Calculated properties

HSE06 on r2SCAN geometries gives Fd-3m Si_(1−x)Mn_x with x = 1.56% (7.7×10²⁰ substitutional Mn atoms per cm³) (periodic array of neutral dopants, at the undoped r2SCAN lattice, site symmetry -43m, no spin-orbit coupling) (remark: not checked against measurements; the valence band edge is ill-defined) a computed mean position of the lowest impurity band in the majority spin channel within the gap above E_VBM of 0.11 eV, a computed onset of the lowest majority-spin impurity band in the gap relative to E_VBM of 0.11 eV, a computed top of the lowest impurity band in the majority-spin channel in the band gap, measured from the valence band maximum of 0.88 eV, an occupancy f of the lowest majority-spin impurity band (IB) in the gap of 100 %, a Mn character of the lowest majority spin in-gap impurity band of 25 % and a share on Mn's neighbours of the lowest majority-spin impurity band in the gap of 32 %.